CoNiCu3Al5 in P4mm, #99; PBEsol+SOC; magnetization M 0.1 μ_B/atom